DFT results

crystal & system & method & remark & result \\
\hline
free-standing ZrO2 slab (parent phase: polar orthorhombic Pca21, orientation: (011), cation layers: 8) & polar axis c, bare & LDA on r2SCAN+rVV10 geometries & not checked against measurements; it may have no barrier to the lower form; only metastable & vacuum level at the polarization's positive face minus that at its negative face -1.57 eV \\
(101)-oriented alpha-cristobalite SiO2 with a silanol number of 4.9 OH/nm2 (all single silanols) & reaction O-Ta(NMe2)4* + H2O2 → O-Ta(NMe2)3(OOH)* + HNMe2 (co-reactant's ligand exchange; following O-H* + Ta(NMe2)5 → O-Ta(NMe2)4* + HNMe2; the grafted Ta is bonded to one O of the surface), 1.63 nm² cell & transition-state theory on RPBE//r2SCAN+rVV10 & r2SCAN+rVV10 missed its lab check on barriers; a lower path may exist & log10 of the rate of crossing the barrier in s⁻¹ (from the gas at 1 Torr, per free site, 100 °C) -3.0; log10 of the rate of crossing the barrier in s⁻¹ (from the gas at 1 Torr, per free site, 200 °C) -2.1; log10 of the rate of crossing the barrier in s⁻¹ (from the gas at 1 Torr, per free site, 300 °C) -1.5; log10 of the rate of crossing the barrier in s⁻¹ (from the gas at 1 Torr, per free site, 400 °C) -1.0; log10 of the rate constant of crossing the barrier in s⁻¹ (from the adsorbed state, 100 °C) 6.8 \\